{"compound": "Al(CH3)2* + TiBr4* → Al(CH3)2Br* + TiBr3* on Al3Ti(110) (Al termination)", "method": "harmonic transition-state theory on r2SCAN+rVV10//rev-vdW-DF2", "remark": "the same calculation in rev-vdW-DF2 missed its lab check on barriers; an adsorbate has partly split; may include the slab's own magnetism; the program warned about an electronic state; further bonds break past the saddle", "log10 of the backward rate constant in s⁻¹ (300 °C, per site at unit coverages)": 10.8}
{"compound": "gas-phase reaction ZrCl3(OiPr) → ZrCl3(OH) + propene", "method": "PBE0-D3(BJ)", "remark": "not checked against measurements", "activation enthalpy at 298 K (one step) [kJ/mol]": 223.2, "activation entropy at 298 K and 1 bar (one step) [J/(mol K)]": 3}